Simulation summary

wurtzite ZnO (P63mc), Rh on Zn's site, charge +1, spin 1, about C3v symmetry, nucleus: O with 3 Zn at 1.97 to 2.01 Å and 1 Rh at 2.04 Å, 2.04 Å from the atom with the most spin, mean of 3 alike; r2SCAN on HSE06 geometries; oxygen-17 quadrupole coupling constant (QCC): 2.62 MHz; N↑ − N↓ in the atom's Voronoi cell: 0.180 electrons
HfO2 (Pca21), Al on Hf's site next to Ta on Hf's site, charge -1, spin 1/2, about C1 symmetry, nucleus: O with 1 Ta at 2.11 Å and 3 Hf at 2.12 to 2.26 Å, 2.11 Å from the atom with the most spin; HSE06 (remark: the electron may be partly the host's own; the sign means little, as η is near 1); oxygen-17 quadrupole coupling constant (QCC): -0.98 MHz; asymmetry parameter of the electric-field-gradient (EFG) tensor: 0.95
sapphire (Al2O3), defect pair of an interstitial Cu atom and Al-site La, charge +3, spin 1, about C1 symmetry, nucleus: O with 4 Al at 1.90 to 2.13 Å and 1 Cu at 1.92 Å, 1.92 Å from the atom with the most spin; DD-PBE0 on HSE06 geometries (remark: the sign means little, as η is near 1); oxygen-17 quadrupole coupling constant (QCC): -3.45 MHz
monoclinic ZrO2 (P21/c), Rh on Zr's site, charge +2, spin 3/2, about C1 symmetry, nucleus: O with 1 Rh at 1.83 Å and 2 Zr at 2.29 to 2.56 Å, 1.83 Å from the atom with the most spin; r2SCAN on HSE06 geometries (remark: a lower, rearranged state exists); oxygen-17 quadrupole coupling constant (QCC): -3.18 MHz; N↑ − N↓ in the atom's Voronoi cell: 0.539 electrons
β-Ga2O3 (No. 12), Ga-site Rh, charge +2, spin 1, on the Ga site with 6 O at a mean 2.00 Å, about Cs symmetry, nucleus: O with 3 Ga at 1.93 to 2.18 Å and 1 Rh at 1.94 Å, 1.94 Å from the atom with the most spin; r2SCAN on HSE06 geometries; oxygen-17 quadrupole coupling constant (QCC): -4.00 MHz; N↑ − N↓ in the atom's Voronoi cell: 0.074 electrons
bixbyite Y2O3, defect pair of an interstitial H atom and an Y vacancy defect, charge -1, spin 1/2, on the Y site with 6 O at a mean 2.28 Å, about C1 symmetry, nucleus: O with 4 Y at 2.28 to 2.35 Å, 2.81 Å from the atom with the most spin; DD-PBE0 on HSE06 geometries (remark: this charge is never the stable one; the sign means little, as η is near 1); oxygen-17 quadrupole coupling constant (QCC): 0.98 MHz
rutile SnO2 (P42/mnm), In on Sn's site next to In on Sn's site, charge -1, spin 1/2, about Cs symmetry, nucleus: O with 1 Sn at 2.12 Å and 2 In at 2.21 to 2.25 Å, with the most spin; r2SCAN on HSE06 geometries; oxygen-17 quadrupole coupling constant (QCC): -10.4 MHz; N↑ − N↓ in the atom's Voronoi cell: 0.736 electrons
ZrHfO4 (No. 7), defect pair of an interstitial H atom and Hf-site W, polar orthorhombic phase, Hf and Zr in alternate (001) planes, charge -2, spin 1/2, about C1 symmetry, nucleus: O with 1 Hf at 2.04 Å, 1 W at 2.06 Å, 1 Zr at 2.06 Å and 1 H at 2.20 Å, 2.06 Å from the atom with the most spin; r2SCAN on HSE06 geometries; oxygen-17 quadrupole coupling constant (QCC): -2.84 MHz; N↑ − N↓ in the atom's Voronoi cell: 0.043 electrons
zircon-type HfSiO4, defect pair of an O vacancy defect and Si-site B, charge +2, spin 1/2, about Cs symmetry, nucleus: O with 1 Si at 1.63 Å and 2 Hf at 2.09 to 2.40 Å, 2.57 Å from the atom with the most spin, mean of 2 alike; r2SCAN on HSE06 geometries; oxygen-17 quadrupole coupling constant (QCC): 3.02 MHz; N↑ − N↓ in the atom's Voronoi cell: 0.079 electrons
tetragonal TiSrO3 (No. 140), Ti-site Ru, charge 0, spin 1, about C1 symmetry, nucleus: O with 1 Ti at 1.89 Å, 1 Ru at 2.00 Å and 3 Sr at 2.68 to 2.78 Å, 2.0 Å from the atom with the most spin; r2SCAN on HSE06 geometries (remark: some of the distortion may be the host's own); oxygen-17 quadrupole coupling constant (QCC): -3.62 MHz; N↑ − N↓ in the atom's Voronoi cell: 0.036 electrons
rutile TiO2, Ti-site Mn, charge 0, spin 3/2, about D2h symmetry, nucleus: O with 1 Mn at 1.93 Å and 2 Ti at 1.94 to 1.99 Å, 1.93 Å from the atom with the most spin, mean of 2 alike; r2SCAN on HSE06 geometries; oxygen-17 quadrupole coupling constant (QCC): -4.00 MHz; N↑ − N↓ in the atom's Voronoi cell: 0.006 electrons
hexagonal La2O3 (No. 164), La-site Zn, charge 0, spin 1/2, about Cs symmetry, nucleus: O with 5 La at 2.70 to 2.80 Å and 3 O at 2.97 to 3.11 Å, with the most spin; r2SCAN on HSE06 geometries (remark: a lower, rearranged state exists); oxygen-17 quadrupole coupling constant (QCC): -14.1 MHz; N↑ − N↓ in the atom's Voronoi cell: 0.792 electrons